{"compound": "MoTeO6", "space_group": "P321, No. 150", "method": "r2SCAN+U", "surface oxygen vacancy formation energy [eV]": -0.75}
{"compound": "MoV2TiO10", "space_group": "P21, No. 4", "system": "element: O, face: (1 0 0)", "method": "r2SCAN+U", "surface oxygen vacancy formation energy [eV]": 2.06}
{"compound": "α-magnesium pyrovanadate", "method": "DFT-r2SCAN", "surface oxygen vacancy formation energy [eV]": 3.86}
{"compound": "V2WO8", "space_group": "P-3m1", "system": "element: O", "method": "r2SCAN+U", "surface oxygen vacancy formation energy [eV]": 3.20}
{"compound": "Co2TeO6", "space_group": "P321, No. 150", "method": "r2SCAN+U", "surface oxygen vacancy formation energy [eV]": 0.73}
{"compound": "KFeAs2O7", "space_group": "P21/c", "system": "element: O", "method": "r2SCAN+U", "surface oxygen vacancy formation energy [eV]": 1.50}
{"compound": "NiTiP2O8", "space_group": "P21/c, No. 14", "method": "r2SCAN+U", "surface oxygen vacancy formation energy [eV]": 3.44}
{"compound": "W2O11P2", "space_group": "P21/c, No. 14", "system": "element: O, face: (0 1 0)", "method": "r2SCAN+U", "surface oxygen vacancy formation energy [eV]": 2.66}
{"compound": "FeLiAs2O7", "space_group": "C2, No. 5", "system": "element: O, face: (1 3 2)", "method": "r2SCAN+U", "surface oxygen vacancy formation energy [eV]": 0.77}